DFT results

Q: What does MACE-MPA-0+D3(BJ) (machine-learned potential) give for AlAsSiSe (space group P3m1)?
A: The shear modulus (Hill average) is 20.83 GPa, the Young's modulus (Hill average) is 52.17 GPa, the elastic constant C11 is 117.2 GPa, the elastic constant C12 is 37.07 GPa, the elastic constant C13 is 10.86 GPa and the elastic constant C33 is 32.97 GPa.